Crystal & Space group & Theory & Result \\
\hline
Sr$_{2}$ZnBiP & P2$_{1}$/m & r²SCAN shifted to the HSE06 gap+SOC & computed energy difference ΔE (absorption onset minus band gap) 0.26 eV; threshold energy for direct absorption of 10 per micrometer 1.61 eV; direct contribution to the absorption coefficient at 589 nm 31 per μm; theoretical maximum power conversion efficiency of a 0.5 μm thick solar cell from direct absorption 20.2 % \\
Rb3GaBi2 & Ibam & r²SCAN+rVV10 & number of electrons in occupied 4p states per Rb atom 6.0; occupied Rb 4p band centre relative to the VBM -12.29 eV; number of electrons in occupied 4s states per Ga atom 1.2; occupied Ga 4s band centre relative to the VBM -5.68 eV; number of electrons in occupied 4p states per Ga atom 2.0; number of electrons in occupied 6s states per Bi atom 1.7 \\
BeSnCl$_{4}$ & Pmn2$_{1}$ & r²SCAN+rVV10 & closest Be–Cl contact distance 2.00 Å; closest Sn–Cl contact distance 2.72 Å \\
ordered Cs$_{1.5}$Na$_{0.5}$ThSe$_{3}$ & C2/m & r²SCAN+rVV10 & closest Th–Se contact distance 2.92 Å; closest Na–Se contact distance 3.08 Å; closest Cs–Se contact distance 3.52 Å \\